Calculated properties

According to HSE06 + spin-orbit coupling, the MgS/Cd0.125Mg0.875S0.9375Se0.0625 heterojunction on Cd0.125Mg0.875S0.9375Se0.0625(001) has a conduction band offset Ec(Cd0.125Mg0.875S0.9375Se0.0625) − Ec(MgS) of -0.304 eV, a valence band offset Ev(MgS) − Ev(Cd0.125Mg0.875S0.9375Se0.0625) of -0.226 eV, a calculated energy gap of MgS of 4.48 eV and a calculated energy gap of Cd0.125Mg0.875S0.9375Se0.0625 of 3.95 eV. According to r2SCAN+rVV10, Cu2HgGeS4(110) (I-42m) on a RbLaSe2(10-14) (R-3m) substrate has an interfacial work of separation of 0.511 J m⁻², a d_min (film–substrate) of 2.35 Å and an interface dipole barrier of 1.32 eV. At the r2SCAN+rVV10 with HSE06 band edges level, ScNi2(110) (Fd-3m) on a ZnS(110) (F-43m) substrate (remark: this method failed a lab check: a barrier's change between two metals on one substrate) shows an n-type Schottky barrier of 1.13 eV and a p-type Schottky barrier of 2.27 eV. At the r2SCAN+rVV10 level, InF3(01-12) (R-3c) on a GaAs(110) (F-43m) substrate shows an interfacial work of separation of 0.813 J m⁻², a d_min (film–substrate) of 1.90 Å and an interface dipole barrier of 0.280 eV. According to r2SCAN, NbSi2 on AlP(001) has an interface energy per unit area of 1.50 J m⁻². At the r2SCAN+rVV10 level, BaCu2S2(100) (Pnma) on a BaSnO3(100) (Pm-3m) substrate shows an interfacial work of separation of 1.54 J m⁻², a d_min (film–substrate) of 2.50 Å and an interface dipole barrier of -0.0877 eV. According to r2SCAN+rVV10, AlAsO4(0001) (P3121) on a Hf2N2S(0001) (P-3m1) substrate has an interfacial work of separation of 1.32 J m⁻², a d_min (film–substrate) of 1.84 Å and an interface dipole barrier of 0.534 eV. At the r2SCAN+rVV10 with HSE06 band edges level, Ag(100) (Fm-3m) on a CdS(10-10) (P63mc) substrate (remark: this method failed a lab check: a barrier's change between two metals on one substrate) shows an n-type Schottky barrier of 0.481 eV and a p-type Schottky barrier of 1.71 eV. Experiment gives Ag on CdS a Schottky barrier for electrons of 0.58 eV (298 K, vacuum-cleaved surface, capacitance intercept).